According to DFT-r2SCAN, Bi on Ge's site next to S on Ge's site in diamond-cubic Ge [Fd-3m] (at the measured lattice, charge -1) has a Bader charge on a single Ge atom at 2.5 Å from the defect centre of 0.06 e, an average Bader charge of 2 Ge atoms 2.7 Å from the defect center of 0.27 e, a Bader charge on a single Ge atom at 3.7 Å from the defect centre of -0.07 e, an average Bader charge of 2 Ge atoms 3.9 Å from the defect center of -0.06 e, an average Bader charge of 2 Ge atoms 4.0 Å from the defect center of -0.01 e and a Bader charge on a single Ge atom at 4.1 Å from the defect centre of 0.03 e.